LAK on r2SCAN geometries predicts that 3C-SiC (F-43m) with Ti on 3.12% of the C sites (1.5×10²¹ cm⁻³) (periodic array of neutral dopants, at the undoped r2SCAN lattice, site symmetry 3m, no spin-orbit coupling) (remark: not checked against measurements) has a computed mean energy of the lowest Ti d level in the gap (above the valence band edge) of 1.27 eV, a computed bottom of the lowest Ti d level in the gap (above the valence band edge) of 1.09 eV, a computed top of the lowest Ti d level in the gap (above the valence band edge) of 1.41 eV, a filling of the lowest Ti d level in the gap of 100 % and a share on Ti of the lowest Ti d level in the gap of 45 %.